First-principles data

HfSi2O6 (C222) | PET-MAD-S 1.6+D3(BJ) (machine-learned potential) | atomic volume: 16.7 Å^3/atom
Ga2SiO5 (Pnma) | PBE+D4 | atomic volume: 11.5 Å^3/atom
PbCaTi2O6 (P4/mmm) | SevenNet-0 (machine-learned potential) | atomic volume: 12.1 Å^3/atom
B2NP (P-6m2) | rev-vdW-DF2 | atomic volume: 12.3 Å^3/atom
rock-salt SrTe (Fm-3m), -1.5% biaxial strain in the (001) plane | SCAN | atomic volume: 36.7 Å^3/atom
CoSi (P63/mmc) | DFT-PBEsol | atomic volume: 12.0 Å^3/atom
Mo3CrN4 (P-6m2), -0.8% biaxial strain in the (0001) plane | DFT-PBEsol | atomic volume: 9.2 Å^3/atom
SrCo4InO7 (Cmc21) | PBE+U | atomic volume: 13.3 Å^3/atom